Computed values

[DFT-PBEsol] α-MoSi₂ [I4/mmm, #139], Ir replacing Mo (IrMo) (remark: not checked against measurements): defect relaxation volume = -0.4 Å³, biaxial strain coefficient of the formation energy, (001) plane, tensile strain positive = -37 meV/%, strain derivative of the defect formation energy under uniaxial tension along [100] = -14 meV/%
[r2SCAN (VASP)] Si [Fd3̄m, #227], Se substituting for Si at an extrinsic stacking fault (ESF) on (111), charge 0: relaxation volume far from the fault = 4.1 Å³
[hybrid DFT (HSE06)] rutile SnO2 [P42/mnm], interstitial H, in its lowest form at each charge (remark: not checked against measurements): V_rel (q = +1, E_F = VBM) = 2.1 Å³, relaxation volume ΔV_rel of the +1 charge state, Fermi energy at the conduction band edge = 10.9 Å³, sensitivity of the defect formation energy to biaxial tensile strain in the (001) plane, charge state +1, electron chemical potential at the VBM = -33 meV/%, rate of change of the formation energy with uniaxial-stress tensile strain along [100], q = +1, Fermi energy at the valence band edge, lowest value over orientations = -35 meV/%, upper limit over orientations of the formation energy vs. tensile strain slope, uniaxial stress along [100], charge +1, Fermi energy at the valence band edge = 21 meV/%
[hybrid DFT (HSE06)] β-Si₃N₄, Ir replacing Si (IrSi), in its lowest form at each charge (remark: the spin is unsure; not checked against measurements): V_rel (q = -1, E_F = VBM) = 8.4 Å³, relaxation volume ΔV_rel of the -1 charge state, Fermi energy at the conduction band edge = 6.2 Å³
[DFT (r2SCAN)] HfAl [Cmcm], interstitial Cl: Ω_rel (supercell size: 192 sites) = 16.5 Å³, d_min(defect–Hf) = 2.40 Å
[DFT (r2SCAN)] AlN, Ge replacing Al paired with a H interstitial (Ge_Al–Hᵢ), in its lowest form at each charge (remark: the pair may not be bound; not checked against measurements): V_rel (q = -2, E_F = VBM) = 13.9 Å³, relaxation volume ΔV_rel of the -2 charge state, Fermi energy at the conduction band edge = 0.4 Å³, sensitivity of the defect formation energy to biaxial tensile strain in the (001) plane, charge state -2, electron chemical potential at the VBM = -347 meV/%, rate of change of the formation energy with uniaxial-stress tensile strain along [100], q = -2, Fermi energy at the valence band edge, lowest value over orientations = -131 meV/%, upper limit over orientations of the formation energy vs. tensile strain slope, uniaxial stress along [100], charge -2, Fermi energy at the valence band edge = -110 meV/%
[DFT-PBEsol] theta-CuAl₂ [I4/mcm, #140], Ge replacing Al (GeAl) (remark: not checked against measurements): defect relaxation volume = 0.9 Å³, biaxial strain coefficient of the formation energy, (001) plane, tensile strain positive = 16 meV/%, strain derivative of the defect formation energy under uniaxial tension along [100] = 5 meV/%
[DD-r2SCAN] ZnO, Mn replacing Zn (MnZn), in its lowest form at each charge (remark: not checked against measurements): V_rel (q = +1, E_F = VBM) = 2.5 Å³, relaxation volume ΔV_rel of the +1 charge state, Fermi energy at the conduction band edge = 5.0 Å³, sensitivity of the defect formation energy to biaxial tensile strain in the (001) plane, charge state +1, electron chemical potential at the VBM = -81 meV/%, rate of change of the formation energy with uniaxial-stress tensile strain along [100], q = +1, Fermi energy at the valence band edge, lowest value over orientations = -22 meV/%, upper limit over orientations of the formation energy vs. tensile strain slope, uniaxial stress along [100], charge +1, Fermi energy at the valence band edge = -22 meV/%
[hybrid DFT (HSE06)] zinc-blende GaAs [F-43m], O on As's site next to interstitial H, in its lowest form at each charge: relaxation volume in charge state 0 = -12.9 Å³, dE_f/dε for biaxial strain in the (001) plane, tension positive, q = 0 = 67 meV/%, strain sensitivity of the defect formation energy under [110] uniaxial tensile stress, signed minimum over orientations (q = 0) = -30 meV/%, dE_f/dε for uniaxial stress ∥ [110] (ε > 0 in tension, q = 0, max. over orientations) = 96 meV/%
[DD-r2SCAN] corundum (Al₂O₃), Sb replacing Al (SbAl), in its lowest form at each charge (remark: not checked against measurements): V_rel (q = -1, E_F = VBM) = 18.0 Å³, relaxation volume ΔV_rel of the -1 charge state, Fermi energy at the conduction band edge = 10.0 Å³
[DFT (r2SCAN)] Al₃Sc [Pm3̄m, #221], V_Sc–S complex, S next to 4 Al and 1 Sc (remark: rough, from a coarse k-mesh): defect relaxation volume = 6.4 Å³
[hybrid DFT (HSE06)] cubic Sc2O3 [Ia-3], vacancy of O, in its lowest form at each charge (remark: not checked against measurements): V_rel (q = +2, E_F = VBM) = 3.1 Å³, relaxation volume ΔV_rel of the +2 charge state, Fermi energy at the conduction band edge = 5.7 Å³, minimum dE_f/dε over defect orientations for biaxial tensile strain in the (001) plane, q = +2, E_F at the VBM = -45 meV/%, maximum dE_f/dε over defect orientations for biaxial tensile strain in the (001) plane, q = +2, E_F at the VBM = -35 meV/%, rate of change of the formation energy with uniaxial-stress tensile strain along [110], q = +2, Fermi energy at the valence band edge, lowest value over orientations = -47 meV/%, upper limit over orientations of the formation energy vs. tensile strain slope, uniaxial stress along [110], charge +2, Fermi energy at the valence band edge = 16 meV/%
[DFT (r2SCAN)] zinc-blende ZnS, Cu interstitial (Cuᵢ), in the lowest form on its migration path (remark: not checked against measurements): V_rel (q = +1, E_F = VBM) = 11.9 Å³, relaxation volume ΔV_rel of the +1 charge state, Fermi energy at the conduction band edge = 21.3 Å³
[DFT (r2SCAN)] 4H-SiC [P63mc], interstitial Fe, in the lowest form on its migration path (remark: a rival form or path lies close; not checked against measurements): relaxation volume in charge state 0 = 9.8 Å³
[DFT (r2SCAN)] β-Ga₂O₃ [C2/m, #12], Rh replacing Ga (RhGa), in its lowest form at each charge (remark: not checked against measurements): relaxation volume in charge state 0 = 2.5 Å³, dE_f/dε for biaxial strain in the (001) plane, tension positive, q = 0 = -48 meV/%, strain derivative of the defect formation energy under uniaxial tension along [100], charge state 0 = -7 meV/%
[DFT (r2SCAN)] LuSi [Cmcm, #63], off-center Si on the Lu site: Ω_rel (supercell size: 192 sites) = -0.3 Å³, d_min(defect–Si) = 2.32 Å, displacement of the Si defect atom from its site center = 0.82 Å, net atomic charge of the Si defect atom from Bader analysis = -0.53 e
[DFT-PBEsol] W, Cu substitutional paired with a monovacancy (CuW–VW), in the lowest form on its migration path (remark: this method missed its lab check): defect relaxation volume = -8.6 Å³
[DFT (r2SCAN)] Ni₂Si [Pnma, #62], H interstitial (Hᵢ), most stable site, H next to 5 Ni and 1 Si (remark: rough, from a coarse k-mesh): defect relaxation volume = 2.7 Å³
[DFT (r2SCAN)] wurtzite GaN [P63mc], Sb on N's site, in its lowest form at each charge (remark: not checked against measurements): V_rel (q = +1, E_F = VBM) = 24.0 Å³, relaxation volume ΔV_rel of the +1 charge state, Fermi energy at the conduction band edge = 29.7 Å³, sensitivity of the defect formation energy to biaxial tensile strain in the (001) plane, charge state +1, electron chemical potential at the VBM = -428 meV/%, rate of change of the formation energy with uniaxial-stress tensile strain along [100], q = +1, Fermi energy at the valence band edge, lowest value over orientations = -167 meV/%, upper limit over orientations of the formation energy vs. tensile strain slope, uniaxial stress along [100], charge +1, Fermi energy at the valence band edge = -133 meV/%
[DFT (r2SCAN)] Ni3Si [Pm-3m], O trapped at a vacancy of Si, O next to 4 Ni (remark: rough, from a coarse k-mesh): defect relaxation volume = 2.4 Å³
[hybrid DFT (HSE06)] rutile GeO₂, Co replacing Ge (CoGe), in its lowest form at each charge (remark: not checked against measurements): V_rel (q = -2, E_F = VBM) = 7.6 Å³, relaxation volume ΔV_rel of the -2 charge state, Fermi energy at the conduction band edge = -9.3 Å³
[DFT (r2SCAN)] MgO, H interstitial paired with a H interstitial (Hᵢ–Hᵢ), in its lowest form at each charge (remark: the pair may not be bound; not checked against measurements): V_rel (q = -2, E_F = VBM) = 23.5 Å³, relaxation volume ΔV_rel of the -2 charge state, Fermi energy at the conduction band edge = 3.9 Å³, minimum dE_f/dε over defect orientations for biaxial tensile strain in the (001) plane, q = -2, E_F at the VBM = -403 meV/%, maximum dE_f/dε over defect orientations for biaxial tensile strain in the (001) plane, q = -2, E_F at the VBM = -306 meV/%, rate of change of the formation energy with uniaxial-stress tensile strain along [110], q = -2, Fermi energy at the valence band edge, lowest value over orientations = -194 meV/%, upper limit over orientations of the formation energy vs. tensile strain slope, uniaxial stress along [110], charge -2, Fermi energy at the valence band edge = -145 meV/%
[DFT (r2SCAN)] zinc-blende CdTe [F-43m], interstitial H next to interstitial H, in its lowest form at each charge (remark: not checked against measurements): relaxation volume in charge state 0 = 5.7 Å³, min. slope of formation energy vs. (001) biaxial tensile strain across orientational variants of the defect, charge 0 = -15 meV/%, upper bound over defect orientations of the formation energy change per unit tensile biaxial strain in the (001) plane, defect charge 0 = -7 meV/%, strain sensitivity of the defect formation energy under [110] uniaxial tensile stress, signed minimum over orientations (q = 0) = -8 meV/%, dE_f/dε for uniaxial stress ∥ [110] (ε > 0 in tension, q = 0, max. over orientations) = -3 meV/%
[hybrid DFT (HSE06)] hexagonal La₂O₃, F replacing O paired with a vacant La site (FO–VLa), in its lowest form at each charge (remark: an unsure charge correction; not checked against measurements): V_rel (q = -3, E_F = VBM) = 11.0 Å³, relaxation volume ΔV_rel of the -3 charge state, Fermi energy at the conduction band edge = 8.5 Å³
[hybrid DFT (HSE06)] InGaZnO4 [P2/m], N on O's site next to a vacancy of In, with its cations ordered, in its lowest form at each charge (remark: depends on the cell's size; not checked against measurements): V_rel (q = +2, E_F = VBM) = 15.8 Å³, relaxation volume ΔV_rel of the +2 charge state, Fermi energy at the conduction band edge = 23.1 Å³, sensitivity of the defect formation energy to biaxial tensile strain in the (001) plane, charge state +2, electron chemical potential at the VBM = 220 meV/%, strain coefficient of the formation energy for uniaxial stress along [100], tension positive, charge state q = +2, E_F = VBM = -5 meV/%
[DD-r2SCAN] monoclinic HfO₂ [P2₁/c, #14], Rh replacing Hf (RhHf), in its lowest form at each charge (remark: not checked against measurements): V_rel (q = -1, E_F = VBM) = 1.2 Å³, relaxation volume ΔV_rel of the -1 charge state, Fermi energy at the conduction band edge = -0.1 Å³, sensitivity of the defect formation energy to biaxial tensile strain in the (001) plane, charge state -1, electron chemical potential at the VBM = 46 meV/%, strain coefficient of the formation energy for uniaxial stress along [100], tension positive, charge state q = -1, E_F = VBM = -54 meV/%
[hybrid DFT (HSE06)] Ge, Cr interstitial (Crᵢ), in the lowest form on its migration path (remark: the same calculation in r2SCAN missed its lab check): V_rel (q = +1, E_F = VBM) = 13.5 Å³, relaxation volume ΔV_rel of the +1 charge state, Fermi energy at the conduction band edge = 21.6 Å³
[RPBE] C54 TiSi₂ [Fddd, #70], Fe replacing Ti (FeTi) (remark: not checked against measurements): defect relaxation volume = -8.5 Å³, on-site magnetic moment of the solute = 0.0 μ_B, defect-induced change in total magnetic moment = 0.0 μ_B, biaxial strain coefficient of the formation energy, (001) plane, tensile strain positive = 119 meV/%, strain derivative of the defect formation energy under uniaxial tension along [100] = 62 meV/%
[r2SCAN (VASP)] Ru [Fm3̄m, #225], Ru-site Cd at the (111) ISF: relaxation volume far from the fault = 6.0 Å³
[DFT-PBEsol] Ni, In substitutional (InNi) (remark: the same calculation in RPBE missed its lab check): defect relaxation volume = 8.4 Å³, biaxial strain coefficient of the formation energy, (111) plane, tensile strain positive = -168 meV/%, strain derivative of the defect formation energy under uniaxial tension along [100] = -33 meV/%
[hybrid DFT (HSE06)] baddeleyite (ZrO₂), Al replacing Zr paired with a H interstitial (Al_Zr–Hᵢ), in its lowest form at each charge (remark: not checked against measurements): relaxation volume in charge state 0 = -2.3 Å³, dE_f/dε for biaxial strain in the (001) plane, tension positive, q = 0 = 154 meV/%, strain derivative of the defect formation energy under uniaxial tension along [100], charge state 0 = 9 meV/%
[DFT (r2SCAN)] NiSi [Pnma, #62], S interstitial (Sᵢ) (remark: a host atom left its site as it relaxed): Ω_rel (supercell size: 192 sites) = 20.1 Å³, d_min(defect–Ni) = 2.21 Å, net atomic charge of the S defect atom from Bader analysis = -1.38 e